Simulation summary

| formula | symmetry | case | theory | remark | result |
|---|---|---|---|---|---|
| gaseous CoFCl(tmeda) | - | name: chlorofluoro(tetramethylethylenediamine)cobalt | binary-encounter-Bethe (BEB) theory on Hartree-Fock orbitals with an ωB97M-V threshold | not checked against measurements | total cross section for ionization by electron impact at 70 eV 24.7 Å²; total cross section for ionization by electron impact at 100 eV 24.9 Å²; total cross section for ionization by electron impact at 200 eV 21.0 Å²; total cross section for ionization by electron impact at 500 eV 12.9 Å²; total cross section for ionization by electron impact at 1000 eV 8.03 Å² |
| α-cristobalite SiO2(101) slab bearing 4.9 single silanols (≡Si-OH) per square nanometer of surface | - | band of the symmetric Si-O stretch of O bonded to C and Si (mixed with the skeletal bend at Si bonded to C and three O; one mode per cell) at the reacting site after the step O-H* + SiPh(OMe)3 → O-SiPh(OMe)2* + MeOH, A_cell = 1.6 nm² | r2SCAN+rVV10 | not checked against measurements; the product may have lower forms | infrared intensity I⊥ (per cell, field perpendicular to the surface plane) 29 km/mol |
| PtAl2 | Fm-3m | vacancy-mediated K diffusion, substitutional on the Al site, paired with V_Al | r2SCAN | this method missed its lab check | activation energy for diffusion with a frozen-in vacancy concentration 0.12 eV |
| a single W adatom on Al(111) with Ta in a quarter of its top layer | - | - | RPBE | the same calculation in r2SCAN+rVV10 missed its lab check on metal adatoms; the adatom is metastable, as it's lower once it enters or rearranges the surface; the added element's arrangement is assumed | adsorption energy relative to the free atom (negative = bound) -4.047 eV |
| Cl-covered GaN(0001) having three Cl atoms for each four uppermost Ga | - | reaction Ga(SCH3)* + Cl* + CH3SH(g) → Ga(SCH3)2* + HCl(g) at a top Ga atom (originally bonded to 3 N and 2 Cl), A = 1.05 nm² per surface cell | rev-vdW-DF2//r2SCAN+rVV10 | not checked against measurements; a state may be metastable; the polar slab has an unscreened field | reaction energy for uptake of the ligand 0.12 eV |
| cleavage of the Ta–O bond by aqueous H2PO4⁻ in the TaO(OH)2-OTaO(OH)2 cluster model of Ta2O5 | - | alternative path (not the lowest found) with the incoming ligand adding to the metal first, 3 extra explicit waters, 1 M etchant | ωB97M-V/SMD//B3LYP-D4 | this method missed its lab check; rough, as a constrained structure stands in for a saddle; the metal has fewer neighbors than in many solids, so may react far more easily than its film; the metal may hold too few waters; ωB97M-V's barriers on metals are below measured ones; forms with a further bridge, which can be much lower, were left out | Gibbs free energy barrier at 25 °C (largest rise from the reactants or any preceding minimum) 61.1 kJ mol⁻¹ |
| Si-Si bond cleavage in SiH2(SiH3)-SiH3 (a cluster model of silicon) by HF in aqueous solution | - | 6 additional explicit water molecules, 1 M etchant, direct pathway without an adduct, not the lowest path found | LC-ωPBE-D3(BJ)/SMD//B3LYP-D4 | this method missed its lab check | Gibbs free energy barrier at 25 °C (largest rise from the reactants or any preceding minimum) 121.7 kJ mol⁻¹ |
| bare Ge(100), with buckled dimers (p(2×2)) | - | reaction AlMe3 → AlMe2* + Me* (dissociative adsorption), 1.28 nm² cell | r2SCAN+rVV10 | this method missed its lab check on barriers; no saddle was found; the barrier from the intact adsorbed state is unknown | Ea (relative to the path's starting point) 0.00 eV |
| HfF4(100) with a single extra HfF4 formula unit | - | added Hf atom (originally bonded to 6 F) carrying 4 C2H5 (the surface has 4 F fewer), A = 1.52 nm² per surface cell | r2SCAN+rVV10 | - | Bader charge on Hf 2.26 e; combined Bader charge of the ligands -1.99 e; outward displacement Δz of the hafnium atom 1.89 Å; minimum bond length of the Hf atom to the surface 2.44 Å; number of remaining Hf–surface bonds 1 |
| a-InGaZnO (In:Ga:Zn = 2:3:1) | - | O atom (bonded to 3 In and 1 Zn; to 3 In without the defect; 3.28 Å from the defect) at interstitial H (charge +1; as a hydroxyl; nearest metals Ga at 2.5 Å, In at 2.6 Å, Zn at 2.7 Å, In at 2.8 Å and Ga at 2.8 Å) | LAK on r2SCAN geometries | such values missed their lab check; a learned potential made the glass | ¹⁷O quadrupole coupling C_Q (eQV_zz/h) 1.27 MHz |
| the aqueous cleavage of the Si-Ge bond of Si(GeH3)(OH)2-GeH3 (a cluster model of SiGe) by water | - | 4 further explicit waters, in pure water, associative path | r2SCAN-D4/SMD//B3LYP-D4 | this method missed its lab check | Gibbs free energy of the reactant complex relative to the separated reactants at 25 °C 8.0 kJ mol⁻¹; ΔG‡(TS1) vs. separated reactants (Si–O formation, 25 °C) 54.6 kJ mol⁻¹; ΔG of the first intermediate (adduct) vs. separated reactants at 25 °C 49.5 kJ mol⁻¹; ΔG(separated reactants → TS2) for Si–Ge bond cleavage with transfer of hydrogen at 25 °C 57.3 kJ mol⁻¹; Gibbs energy of the 2nd intermediate with respect to the infinitely separated reactants at 25 °C (bond ruptured, new group attached to the centre) 34.0 kJ mol⁻¹; ΔG of the product complex vs. separated reactants (25 °C) -77.6 kJ mol⁻¹ |
| gaseous FeCpCl(CO) | - | name: carbonylchloro(cyclopentadienyl)iron | G0W0@ωB97X-D3(BJ)//ωB97X-D3(BJ) | not checked against measurements; a ground state's spin is unsure | electron binding energy of occupied level 25, numbered downward from the highest with degenerate levels taken together 23.0 eV; electron binding energy of occupied level 26, numbered downward from the highest with degenerate levels taken together 23.3 eV; electron binding energy of occupied level 27, numbered downward from the highest with degenerate levels taken together 27.8 eV; electron binding energy of occupied level 28, numbered downward from the highest with degenerate levels taken together 35.5 eV |